GeSeS in I212121, temperature: 900, bands: hse06, carriers: holes, doping: 19 by AMSET without the carriers' screening of phonons (r²SCAN's bands fitted to HSE06's, with spin-orbit coupling) => hole mobility at 900 K (AMSET) 2 cm² V⁻¹ s⁻¹, μh (AMSET, 900 K, second-best axis) 2 cm² V⁻¹ s⁻¹, polar optical phonon (POP) fraction of intrinsic hole scattering at 900 K 90 %, inverse hole lifetime due to polar phonons in the impurity-free crystal at 900 K 450.7 per ps, μh (p = 10¹⁹ cm⁻³, 900 K, AMSET) 1 cm² V⁻¹ s⁻¹, AMSET electrical conductivity at 900 K for a hole concentration of 10¹⁹ cm⁻³ 2 S/cm
YMoB4 in Pbam by AMSET without the carriers' screening of phonons (r²SCAN's bands fitted to HSE06's, with spin-orbit coupling) => hole mobility at 900 K (AMSET) 74 cm² V⁻¹ s⁻¹, AMSET-calculated p-type power factor maximized over carrier concentration at 900 K 80.8 μW/(cm K²), S (AMSET, p = 10¹⁹ cm⁻³, T = 900 K) 176 μV/K, p-type zT_max at 900 K for an assumed κ_lat 2.56, μh (AMSET, 900 K, second-best axis) 38 cm² V⁻¹ s⁻¹, inverse hole lifetime due to polar phonons in the impurity-free crystal at 900 K 28.4 per ps
chalcopyrite ZnSnP2 in I-42d by AMSET without the carriers' screening of phonons (r²SCAN's bands fitted to HSE06's, with spin-orbit coupling) => hole mobility at 900 K (AMSET) 53 cm² V⁻¹ s⁻¹, AMSET-calculated p-type power factor maximized over carrier concentration at 900 K 66.7 μW/(cm K²), S (AMSET, p = 10¹⁹ cm⁻³, T = 900 K) 479 μV/K, p-type zT_max at 900 K for an assumed κ_lat 2.10, μh (AMSET, 900 K, second-best axis) 53 cm² V⁻¹ s⁻¹, inverse hole lifetime due to polar phonons in the impurity-free crystal at 900 K 59.6 per ps
TiGe2O6 in P42/mnm, temperature: 900, bands: hse06, carriers: holes, doping: 19 by AMSET without the carriers' screening of phonons (r²SCAN's bands fitted to HSE06's, with spin-orbit coupling) => hole mobility at 900 K (AMSET) 2 cm² V⁻¹ s⁻¹, μh (AMSET, 900 K, second-best axis) 2 cm² V⁻¹ s⁻¹, polar optical phonon (POP) fraction of intrinsic hole scattering at 900 K 100 %, inverse hole lifetime due to polar phonons in the impurity-free crystal at 900 K 579.5 per ps, μh (p = 10¹⁹ cm⁻³, 900 K, AMSET) 2 cm² V⁻¹ s⁻¹, AMSET electrical conductivity at 900 K for a hole concentration of 10¹⁹ cm⁻³ 3 S/cm